Calculated properties

| Formula | Case | Method | Remark | Harmonic wavenumber [cm-1] |
|---|---|---|---|---|
| hydroxylated α-cristobalite SiO2(101) (single silanols, 4.9 OH/nm²) | band of the bend of OH bonded to Si (mixed with the motion of the slab's own bonds; the lower in wavenumber of 2 such; one mode per cell) at the reacting site after the step O-SiMe3* + ZnEt2 → O-ZnEt* + SiMe3Et (earlier: SiMe3(NMe2) binds at O-H and loses NMe2 as HNMe2), 1.6 nm² cell | r2SCAN+rVV10 | such values missed their lab check in r2SCAN+rVV10; the product may have lower forms; less sure, as it couples to atoms that were held | 848 |
| β-Si3N4(0001) with 6.0 OH and 6.0 NH per nm² | band of the O-H stretch of OH bonded to Si (one mode per cell) at the reacting site after the step O-H* + HfCl4 → O-HfCl3* + HCl, 1.5 nm² cell | rev-vdW-DF2 | such values missed their lab check in r2SCAN+rVV10; the product may have lower forms | 3675 |